DFT results

formula	system	theory	remark	core-level Cu 2p3/2 binding energy (from the Fermi level, calibrated to one measured line) [eV]	core-level Cu 2p3/2 binding-energy shift (relative to the substrate's own line) [eV]
bare Cu(111)	surface Cu atom (bonded to 9 Cu, and to Br of the adsorbate; level with the adsorbate-free surface's top heavy atom; one of 4 alike) beside intact adsorbed HfBr4, coverage 1.14 per nm²	PBEsol ΔSCF on r2SCAN+rVV10 geometries	its lab check passed, but had no case like this	932.62	-0.19